compound  case  functional  remark  e²qQ/h (⁹¹Zr) [MHz]
monoclinic ZrO₂  chlorine–vacancy complex (Cl_O–Va_O), charge 0, spin 1/2, on the O site with 3 Zr at a mean 2.09 Å and the O site with 3 Zr at a mean 2.09 Å, about C1 symmetry, nucleus: Zr with 7 O at 2.07 to 2.27 Å, 3.09 Å from the atom with the most spin  DD-PBE0 on HSE06 geometries  not checked against measurements  -10.1